Calculated properties

m-zirconia, titanium-for-zirconium substitution, charge -1, spin 1/2, about C1 symmetry, nucleus: Ti with 7 O at 2.03 to 2.34 Å, part of the defect and with the most spin / DD-PBE0 on HSE06 geometries (remark: transition-metal guests' couplings missed their lab check; the orbital term is left out, and may be large) / dipolar hyperfine constant T for ⁴⁷Ti (A∥ = a_iso + 2T) 16.3 MHz
wurtzite AlN in P63mc, Sc on Al's site next to Ti on Al's site, charge -1, spin 1, about Cs symmetry, nucleus: Ti with 4 N at 2.03 to 2.22 Å, part of the defect and with the most spin / DD-PBE0 on HSE06 geometries (remark: transition-metal guests' couplings missed their lab check; the orbital term is left out, and may be large) / dipolar hyperfine constant T for ⁴⁷Ti (A∥ = a_iso + 2T) -4.84 MHz